DFT results

Ga [Cmce], +1% biaxial strain in the (100) plane by GGA-PBEsol (remark: doubtful) -> density of states within about 0.2 eV of the Fermi energy 0.196 states/eV per atom
TiHfSe4 [P-3m1] by rev-vdW-DF2 -> density of states within about 0.2 eV of the Fermi energy 0.192 states/eV per atom
Au2AgBi [P-6m2], at the lattice parameters of Au2AgSn by WC -> density of states within about 0.2 eV of the Fermi energy 0.392 states/eV per atom, mean magnitude of the group velocity on the Fermi surface 8.811 10⁵ m/s
TiHfCN [P4/mmm], (001) in-plane biaxial strain of +0.75% by GGA-PBEsol -> density of states within about 0.2 eV of the Fermi energy 0.296 states/eV per atom, mean magnitude of the group velocity on the Fermi surface 6.655 10⁵ m/s
Zn2PbSb [Pm] by revPBE -> density of states within about 0.2 eV of the Fermi energy 0.396 states/eV per atom, mean magnitude of the group velocity on the Fermi surface 9.317 10⁵ m/s
hcp Tl by SCAN -> density of states within about 0.2 eV of the Fermi energy 0.404 states/eV per atom
CuGeO2 [P4/nmm] by rSCAN -> density of states within about 0.2 eV of the Fermi energy 0.256 states/eV per atom
WNbSi2 [Pmc21] by GGA-PBE -> density of states within about 0.2 eV of the Fermi energy 0.691 states/eV per atom
Hf2TiVN4 [Cmmm], -1% biaxial strain in the (001) plane by LDA -> density of states within about 0.2 eV of the Fermi energy 0.469 states/eV per atom, spin polarisation of the electronic states near the Fermi level -0.31 %, maximum local spin moment 0.724 μ_B
TaNbMo2 [Pmmm], +1.5% shear strain between [010] and [001] by GGA-PBE -> density of states within about 0.2 eV of the Fermi energy 0.641 states/eV per atom, mean magnitude of the group velocity on the Fermi surface 6.906 10⁵ m/s, E_strained − E_unstrained 1.209 meV/atom, shear stress σs 1.556 GPa
CoNiSi2 [Pmm2] by GGA-PBEsol -> density of states within about 0.2 eV of the Fermi energy 0.410 states/eV per atom, mean magnitude of the group velocity on the Fermi surface 3.640 10⁵ m/s, spin polarisation of the electronic states near the Fermi level -24.40 %, maximum local spin moment 0.284 μ_B
TaNbAl6 [Cmmm], -1.5% biaxial strain in the (010) plane by LAK -> density of states within about 0.2 eV of the Fermi energy 0.115 states/eV per atom
SnSi3 [Pmma], on the lattice of GeSi3 by GGA-PBEsol -> density of states within about 0.2 eV of the Fermi energy 0.125 states/eV per atom
LuIn2Bi2As [P-6m2] by LDA -> density of states within about 0.2 eV of the Fermi energy 0.071 states/eV per atom
CoNiSi4 [P4/mmm], (001) in-plane biaxial strain of -3% by GGA-PBEsol -> density of states within about 0.2 eV of the Fermi energy 0.180 states/eV per atom, average in-plane normal stress (+ tensile, − compressive) -6.904 GPa
Li2AuSb [F-43m] by GGA-PBE -> density of states within about 0.2 eV of the Fermi energy 0.083 states/eV per atom